Computed values

According to PBEsol ΔSCF on r2SCAN+rVV10 geometries, a Ta atom (in C8H24N4Ta; bonded to 4 N, and to 2 O of the surface) of the adsorbed product of the step O-H* + Ta(NMe2)5 → O-Ta(NMe2)4* + HNMe2 on hydroxylated monoclinic ZrO<sub>2</sub>(001) surface (7.5 bridging OH/nm²) (coverage 0.93 per nm²) (remark: its lab check passed, but had no case like this; its calibration, in a metal, may not carry over; the product may have lower forms; less sure for a transition metal in a compound) has an E<sub>B</sub>(Ta 4f7/2) (adsorbate-free surface E<sub>vac</sub> = 0, calibrated to one experimental line) of 29.58 eV.